According to DFT (PBEsol), Pb substituting for Ga in In3GaAs2Sb2 (space group P3m1) (1 in 4) (remark: doubtful) has a net spin moment of the cell of 0.485 μB and a largest spin moment on one atom of 0.059 μB. According to r2SCAN meta-GGA, a neutral Sc vacancy in ScInN2 (space group R-3m) (28-atom cell) (remark: doubtful: the moment doesn't fit the electron count, so bands are partly filled on this k-mesh) has a net spin moment of the cell of 2.731 μB and a largest spin moment on one atom of 0.212 μB. At the r²SCAN+D3(BJ) level, the neutral point defect V_Te in Mo2S2SeTe (space group No. 156) (24 atoms per supercell) (remark: doubtful) shows a net spin moment of the cell of 0.125 μB and a largest spin moment on one atom of 0.047 μB. According to r2SCAN meta-GGA, Ge substituting for Ga (site 1 of 2) in defect chalcopyrite CdGa2Se4 (space group I-4) (1 in 10) has a net spin moment of the cell of 0.999 μB and a largest spin moment on one atom of 0.158 μB. According to SCAN, the point defect N_O (next to 2 Mg) in Mg2CdZnS2O2 (space group No. 6) (doped with 25% nitrogen) has a net spin moment of the cell of 1 μB and a largest spin moment on one atom of 0.543 μB. At the DFT (PBEsol) level, the point defect Ge_P (site 1 of 2) in BaSrCd4P4 (space group No. 2) (1/12 substitution) (remark: doubtful) shows a net spin moment of the cell of 0.196 μB and a largest spin moment on one atom of 0.036 μB. According to DFT-LDA, the neutral point defect V_Cd in CdTe (32 atoms per supercell) (remark: doubtful: the moment doesn't fit the electron count, so bands are partly filled on this k-mesh) has a net spin moment of the cell of 0.839 μB and a largest spin moment on one atom of 0.104 μB. According to DFT-LDA, the point defect In_Si in ZrSiC2 (space group No. 160) (1/7 substitution) (remark: doubtful) has a net spin moment of the cell of 0.146 μB and a largest spin moment on one atom of 0.012 μB. According to DFT (PBEsol), Ni substituting for Li in RbLiO (space group P63/mmc) (1 in 8) has a net spin moment of the cell of 1.042 μB and a largest spin moment on one atom of 0.890 μB. At the r2SCAN meta-GGA level, the point defect P_S in In2Ga2SSe3 (space group No. 156) (1/4 substitution) (remark: doubtful: the moment doesn't fit the electron count, so bands are partly filled on this k-mesh) shows a net spin moment of the cell of 0.556 μB and a largest spin moment on one atom of 0.080 μB. According to DFT (PBEsol), the neutral point defect V_N (next to 6 Sc) in Sc3AlN4 (space group No. 221) (32 atoms per supercell) (remark: doubtful) has a net spin moment of the cell of 0.209 μB and a largest spin moment on one atom of 0.014 μB. According to r2SCAN meta-GGA, the neutral point defect V_In in InGa2P3 (space group No. 119) (30 atoms per supercell) has a net spin moment of the cell of 1.074 μB and a largest spin moment on one atom of 0.117 μB. At the DFT (PBEsol) level, the point defect Cd_Al in a sheet of MgAl2H8 (1/8 substitution) (remark: doubtful) shows a net spin moment of the cell of 1 μB. According to DFT-LDA, the neutral point defect Mo_i in TaMo2ReS8 (space group No. 25) (24 atoms per supercell) (remark: doubtful) has a net spin moment of the cell of 0.001 μB. At the DFT (PBEsol) level, the point defect F_O (site 2 of 2) in NaLiNb2O6 (space group No. 146) (doped with 8.33% fluorine) shows a net spin moment of the cell of 1.001 μB and a largest spin moment on one atom of 0.359 μB. At the revPBE+D3(BJ) level, a neutral Zn-on-P antisite in ZnPS3 (space group C2/m) (30-atom cell) shows a net spin moment of the cell of 0.958 μB and a largest spin moment on one atom of 0.186 μB.